Simulation summary

At the PBEsol level, a (100)-cut slab of ScHfSn (t_film ≈ 8 Å, surface ∥ parent {110}_tet, Lu replacing the outermost Sc) shows a density of states within about 0.2 eV of the Fermi energy of 0.949 states/eV per atom.
According to LDA, Zr2Co2Al [#127] has a density of states within about 0.2 eV of the Fermi energy of 0.967 states/eV per atom.
At the r2SCAN level, the (100) facet of Ta4FeCo [#97] (d_slab = 9.0 Å) shows a density of states within about 0.2 eV of the Fermi energy of 1.134 states/eV per atom.
According to r2SCAN+D3(BJ)-ATM, the (100) surface of Pd2PtSn2 [Cmc21] (4.3 Å film) has a density of states within about 0.2 eV of the Fermi energy of 0.569 states/eV per atom.
According to r2SCAN+SOC, the (100) facet of Ti5WGe2Si2 [#65] (d_slab = 5.3 Å) has a density of states within about 0.2 eV of the Fermi energy of 0.909 states/eV per atom.
According to vdW-DF, the (11-20) facet of CaPtP [#187] (d_slab = 22.1 Å) has a density of states within about 0.2 eV of the Fermi energy of 0.493 states/eV per atom.
At the rev-vdW-DF2 level, the (110) facet of Mg4ZnSn3 [#123] (d_slab = 9.1 Å) (remark: doubtful) shows a density of states within about 0.2 eV of the Fermi energy of 0.271 states/eV per atom.
At the PBEsol level, the (100) facet of In2GaTe3 [#139] (d_slab = 4.3 Å) shows a density of states within about 0.2 eV of the Fermi energy of 0.420 states/eV per atom.
At the PBEsol level, the (010) facet of BaIrO5 [#2] (d_slab = 11.6 Å) shows a density of states within about 0.2 eV of the Fermi energy of 0.674 states/eV per atom.
At the PBEsol level, the (100) surface of BaAu2AgGa [I-4m2] (4.4 Å film) shows a density of states within about 0.2 eV of the Fermi energy of 0.500 states/eV per atom.
According to r2SCAN, the (110) facet of CoPt3 [#123] (d_slab = 7.7 Å) (remark: doubtful) has a density of states within about 0.2 eV of the Fermi energy of 0.909 states/eV per atom.
According to PBEsol, a (10-10)-cut slab of Mg3Ir2PdIn3 (ca. 13 Å thick, in the ordered crystal's own setting, outermost In sites occupied by Ga) has a density of states within about 0.2 eV of the Fermi energy of 0.393 states/eV per atom.